| Formula | Space group | Case | Functional | Remark | Result |
|---|---|---|---|---|---|
| amorphous phase of InGaZnO4 (3 K/ps quench) | - | O atom (neighbours Ga at 1.86 Å (which has 3 O), Zn at 1.93 Å (4 O), In at 2.15 Å (5 O); 2.1 Å from the defect) at an O vacancy (charge 0; the missing O was bonded to 3 Ga; nearest metals Ga at 1.7 Å, Ga at 1.9 Å, Ga at 2.4 Å, Ga at 2.8 Å and Zn at 3.3 Å) | r2SCAN meta-GGA | not checked against measurements; a learned potential made the glass; with the core hole its sign may differ | initial-state O 1s core-level shift (CLS) from the mean O binding energy in the defect-free film -0.24 eV; initial-state ΔBE(O 1s) vs. the same atom without the defect -0.42 eV |
| polar Pca2₁ HfO2 containing Al on 6.25% of cation sites together with compensating O-site vacancies on 1.56% of O sites | - | biaxially strained (-2%) (001) film, single Hf30Al2O63 SQS, coherent polarization reversal by exchange of the polar and nonpolar spacer layers | HSE06 on r2SCAN+rVV10 geometries | not checked against measurements | ferroelectric switching barrier 61.9 meV per formula unit |
| O₂Si≡Si• centre near the SiO2/Si(110) interface | - | 1.4 Å into the amorphous SiO2 from interface 1, total charge 0, reaction: Si-H → H in one of that atom's back bonds | r2SCAN + transition-state theory with a kT/h prefactor | one path at one site in one model; the bonds that change differ from those named; a lower spin state wasn't relaxed; the same calculation in HSE06 missed its lab check | base-10 logarithm of the zero-point-corrected forward rate in s⁻¹ at 125 °C -19.5; base-10 logarithm of the zero-point-corrected forward rate in s⁻¹ at 400 °C -6.0; log10 of the reverse-reaction rate per second with zero-point vibrational energy correction, 125 °C 2.9; log10 of the reverse-reaction rate per second with zero-point vibrational energy correction, 400 °C 7.2 |
| Ir(111) surface with a 1/4 ML (2×2) oxygen overlayer in fcc hollow sites | - | S atom (bonded to 2 H, and to Ir of the surface) of intact adsorbed H2S, adsorption density 0.98 nm⁻² | RPBE ΔSCF on r2SCAN+rVV10 geometries | - | binding energy E_b of the sulfur 2p3/2 level with respect to the Fermi energy after calibration to one experimental line 163.84 eV |
| cleavage of the CoFCl–Cl bond in gas-phase CoFCl2 | - | - | ωB97M-V//ωB97X-D3(BJ) | not checked against measurements | ΔE_diss(0 K) 1.83 eV |
| T-phase (P42/nmc) Hf0.5Zr0.5O2 (001) film with 6 layers of metal ions and vacuum on both sides | - | indexed with a = 3.6 Å, b = 3.6 Å, c = 5.2 Å, alternating Hf/Zr layers, coverage of 1 NH3 per 26 Å² surface cell on each side | LDA on r2SCAN+rVV10 geometries | not checked against measurements | bulk energy difference ΔE, parent phase minus monoclinic (P21/c) phase 84.5 meV per cation |
| SiCl3F adsorbed on the Si-terminated Mo5Si3(110) surface | - | - | optB88-vdW//rev-vdW-DF2 | the same calculation in rev-vdW-DF2 missed its lab check on binding energies | free energy of adsorption with harmonic vibrational contributions at 200 °C and 10 Pa 0.72 eV; free energy of adsorption with harmonic vibrational contributions at 300 °C and 10 Pa 0.95 eV; free energy of adsorption with harmonic vibrational contributions at 400 °C and 10 Pa 1.19 eV |
| Si | - | substitutional Bi atom (Bi_Si), optimal growth conditions for doping, Bi at 0 eV and Si at 0 eV on a chemical-potential scale where the pure elements are 0 | r2SCAN with HSE06 band edges + a hydrogenic model with r2SCAN's band mass | not checked against measurements | formation energy in the 0 charge state with the Fermi level at the valence band maximum 1.97 eV |
| the reaction Cu(CF3C(O)CC(CF3)O)* → Cu* + CF3C(O)CC(CF3)O* on Al-terminated θ-CuAl2(001) | - | - | optB88-vdW//rev-vdW-DF2 | the same calculation in rev-vdW-DF2 missed its lab check | E_TS − E_IS, with the adsorbed reactant as initial state 0.45 eV |
| fluorinated monoclinic HfO2(-111), with 18.3 F per nm² | - | ligand transfer F* + BCl3 → Cl* + BFCl2, which hands Cl to a top Hf atom (originally bonded to 5 F and 3 O; already with 2 Cl in place of as many F; already 2.8 Å from its original site), 1.31 nm² cell | r2SCAN+rVV10 | other bonds change too; the starting surface has a lower form; the surface is metastable, as it has a lower form | d_Cl-Hf (new bond, product) 2.53 Å |
| amorphous oxide of In and Zn in the atomic ratio 1:2 | - | Zn atom (bonded to 3 O; to 4 O without the defect; 1.74 Å from the defect) at an O vacancy (charge 0; the missing O was bonded to 1 In and 3 Zn; nearest metals In at 1.3 Å, Zn at 1.7 Å, Zn at 2.4 Å, Zn at 2.6 Å and Zn at 3.5 Å) | HSE06 on r2SCAN geometries | such values missed their lab check; a learned potential made the glass | ⁶⁷Zn NQCC (C_Q) -19.1 MHz |
| isolated Si⁰–Hg⁰ atom pair | - | lowest potential curve found, separated-atom asymptote set to zero | scalar-relativistic Hartree-Fock | not checked against measurements | E_int at R = 0.25 Å 10434.2 eV; E_int at R = 0.3 Å 6693.9 eV; E_int at R = 0.35 Å 4512.1 eV; E_int at R = 0.4 Å 3148.1 eV; E_int at R = 0.45 Å 2241.7 eV; E_int at R = 0.5 Å 1625.9 eV |
| surface reaction PH(ads) → H(ads) + P(ads) on Ru(0001) | - | - | rev-vdW-DF2 | not checked against measurements | ΔE_rxn (species adsorbed separately) -0.60 eV |
| the reaction RhH(PF3)* → RhH* + PF3* on Al/Rh-terminated RhAl(110) | - | - | optB88-vdW//rev-vdW-DF2 | this method puts whole depositions too far uphill | ΔE_rxn (species adsorbed separately) 0.31 eV |
| amorphous SiO2 surface bearing 4.1 OH groups per nm² | - | bis(cyclopentadienyl)ruthenium adsorbed on a full inhibitor layer of acetic acid (bound by AcOH + OH* → C2H3O2* + H2O; 3.4 per nm²), 1.45 nm² supercell | transition-state theory on rev-vdW-DF2//r2SCAN+rVV10 | not checked against measurements; one patch of a glass that a learned potential made; the slab has a lower form; with estimated vibrations | Arrhenius activation energy for molecular desorption (250 °C) 0.48 eV; log10(k_des/s⁻¹) for molecular desorption at 150 °C 10.6; log10(k_des/s⁻¹) for molecular desorption at 250 °C 11.7; log10(k_des/s⁻¹) for molecular desorption at 350 °C 12.4 |
| surface reaction SiBr3I(a) → SiBr2I(a) + Br(a) on the Si termination of TiSi(210) (unit cell axes b < c < a) | - | - | optB88-vdW//rev-vdW-DF2 | the same calculation in rev-vdW-DF2 missed its lab check; it probably has a faster way to split; no saddle, as the path falls straight to the products; the top lies below the separated reactants or products | energy barrier of the proposed pathway from the adsorbed reactant -0.06 eV; maximum energy along the proposed reaction path, relative to the gas-phase reactant -1.13 eV |
| (100) facet of HfF4 | - | reaction HfCl2* + F* + SiCl4(g) → HfCl3* + SiFCl3(g) at a top Hf atom (originally bonded to 6 F), 1.52 nm² surface cell | HSE06-D3(BJ)//r2SCAN+rVV10 | not checked against measurements; a state may be metastable | energy of reaction for ligand uptake 0.06 eV |
| CoSi2 | #225 | Ti-for-Si substitution (Ti_Si) | r2SCAN meta-GGA | - | Ti Bader charge 1.42 e; Ti magnetic moment 0.0 μB; relaxation volume ΔV_rel 5.8 Å3; minimum Ti-Co distance 2.35 Å; minimum Ti-Si distance 2.69 Å |
| GaN | - | Li interstitial adjacent to a B-for-Ga substitution (Li_i–B_Ga), ground-state structure at each charge state q | r2SCAN meta-GGA | not checked against measurements | lowest principal value of the defect elastic dipole, q = +1, Fermi energy at the valence-band maximum (expansion positive) -12.3 eV; middle principal elastic dipole moment at charge +1, Fermi level at VBM (sign convention: positive expands the crystal) -8.0 eV; P_1 in the +1 charge state for E_F = E_v (elastic dipole principal values ordered P_1 ≥ P_2 ≥ P_3, positive for dilatation of the crystal) -7.7 eV |
| surface reaction CH3OH_ads → CH3_ads + OH_ads at the Al/Ni-terminated (110) surface of NiAl | - | - | RPBE//rev-vdW-DF2 | a structure isn't fully relaxed | E_TS − E_IS, with the adsorbed reactant as initial state 1.39 eV; TS energy vs. gas-phase reactant 1.19 eV |
| 4H polytype of SiC (P6₃mc) with gallium substituted for 6.25% of its carbon atoms (3.0×10²¹ dopants per cm³) | - | neutral dopant in a periodic supercell, hexagonal site with 4 Si neighbors, undoped r2SCAN lattice parameters, 3m site symmetry, without SOC | r2SCAN meta-GGA | not checked against measurements; another form is close in energy, and other methods may prefer it; the conduction band edge is ill-defined | shift due to doping of the lowest-lying minority-spin state of the split conduction band minimum (CBM) -0.383 eV; weight of the conduction band minimum (CBM) state in its lowest split level, minority spin 14 %; doping-induced shift of the second-lowest level of the split conduction band edge (minority spin) -0.079 eV; minority-spin spectral weight carried by the second-lowest level arising from the splitting of the conduction band minimum (CBM) 12 %; shift on doping of the third-lowest level into which the conduction band edge splits (minority spin) 0.020 eV; spectral weight of the third-lowest level into which the conduction band edge splits (minority spin) 11 % |
| hexagonal La2O3 | - | native O interstitial (O_i), charge +1, spin 1/2, about Ci symmetry, nucleus: La with 7 O at 2.36 to 2.73 Å, 4.73 Å from the atom with the most spin, mean of 2 alike | HSE06 hybrid DFT | this charge is never the stable one | Voronoi spin population of the atom 0.000 electrons |
| a-In–Ga–Zn–O with cation ratio In:Ga:Zn = 3:1:1 | - | O atom (bonded to 1 In, 1 Ga and 1 Zn; 2.22 Å from the defect) at interstitial H (charge +1; as a hydroxyl; nearest metals Zn at 2.5 Å, In at 2.7 Å, Zn at 2.7 Å, In at 2.8 Å and Zn at 2.8 Å) | LAK on r2SCAN geometries | such values missed their lab check; a learned potential made the glass | C_Q(¹⁷O) 4.40 MHz |
| the gas-phase reaction Cu(hfac)2(SMe2) → Cu(hfac)2 + Me2S | - | hfac: hexafluoroacetylacetonato | a collision-limit estimate on PBE0-D3(BJ) | not checked against measurements | log10 of the upper-bound first-order rate constant (s⁻¹) in the high-pressure limit at 200 °C 11.8; log10 of the upper-bound first-order rate constant (s⁻¹) in the high-pressure limit at 300 °C 12.9 |
| gas-phase dissociative ionization e⁻ + Mo(CO)5(PMe3) → Mo(CO)4(PMe3) + CO⁺ + 2 e⁻ | - | - | ωB97M-V//ωB97X-D3(BJ) | not checked against measurements | 0 K thermochemical threshold energy 15.84 eV |
| pseudomorphic In0.5Al0.5As on In0.5Ga0.5As(001) | - | model's 24 Al atoms bonded to four As in the In0.5Al0.5As in a stack | PBEsol on HSE06 geometries | atoms' shifts narrowly missed their lab check; one small model of the interface; the alloy is an ordered stand-in; the frozen core made Al's shifts 12% off in test molecules | mean initial-state Al 2p binding energy shift relative to the average in the In0.5Al0.5As interior -0.01 eV; lowest value of the initial-state Al 2p core-level shift (CLS) with the mean line inside the In0.5Al0.5As set to zero -0.02 eV; max ΔBE(Al 2p), initial state only, vs. the mean line inside the In0.5Al0.5As 0.00 eV |
| Al3Sc | Pm-3m | Al on Sc's site | r2SCAN + dilute-defect thermodynamics with r2SCAN vibrations | not checked against measurements | lg c_d at thermal equilibrium, 400 °C, stoichiometric material, c_d per lattice site -13.1; log₁₀ of the thermal-equilibrium defect concentration per lattice site at 400 °C for an 0.2 at.% Al excess -3.5; log₁₀ of the thermal-equilibrium defect concentration per lattice site at 400 °C for an 0.2 at.% Sc excess -22.2 |
| elementary step acac* + CH3OH* -> Hacac* + CH3O* on the Rh(211) surface | - | Hacac: acetylacetone (enol), acac: acetylacetonate | optB88-vdW//rev-vdW-DF2 | not checked against measurements | ΔE_rxn (species adsorbed separately) -0.23 eV |
| Zr(OH)2⁻ + OH channel of dissociative attachment to Zr(OH)3 in the gas phase | - | - | PBE0-D3(BJ)//ωB97X-D3(BJ) | not checked against measurements | 0 K thermochemical threshold energy 5.10 eV |
| free-standing α-Al2O3 in the corundum structure (R-3c, (11-20) slab, thickness = 6 cation layers) | - | orientation given for a 4.8 × 4.8 × 13.0 Å bulk cell, each surface carrying 2 adsorbed NH3 per 36 Å² | LDA on r2SCAN+rVV10 geometries | not checked against measurements; sensitive to the arrangement of H | absolute difference in E_vac between the top and bottom surfaces 0.00 eV |
| Mn-for-Ti substitution at the (100) 180° domain wall of tetragonal BaTiO3 | - | under SrTiO3 epitaxial constraint on a and b, charge state 0, defect at (0.5, 0.5, 0.5) in paraelectric-cell coordinates, wall area per defect 65 Å² | r2SCAN+rVV10 | - | shortest manganese bond at the most stable domain-wall position 1.81 Å; Mn Bader charge at the energetically favored wall site 1.96 e; magnetic moment of Mn (at its best place at the wall) 2.63 μB; smallest Mn bond length, lower-energy domain 1.80 Å; Bader charge on Mn in the energetically favored domain 1.96 e; magnetic moment of Mn (in its preferred domain) 2.62 μB |
| EtNH2 adsorbed on bare Ge(100), with buckled dimers (p(2×2)) | - | associative (non-dissociative) adsorption at 0.78 nm⁻² | r2SCAN+rVV10 | this method missed its lab check | ΔE_ads (negative means binding) -1.58 eV |